DFT results

Formula & Symmetry & System & Theory & Remark & Energy of formation [eV] \\
\hline
RuY₃Ba & P6₃/mmc, no. 194 & point defect V(Ru)×, 30-atom cell, μ_i = μ_i(pure element) & HSE & doubtful: it includes the strain energy of another functional's geometry & 2.07 \\